DFT results

## NbLiCu4 [F-43m]
r2SCAN results
e-ph coupling constant: 0.595
mean free path of electrons at room temperature: 2.710 nm

## CoNi3Si8 [Pm-3m], -2.25% uniaxial strain along [110], other dimensions held
PBEsol results
e-ph coupling constant: 0.167
mean free path of electrons at room temperature: 27.31 nm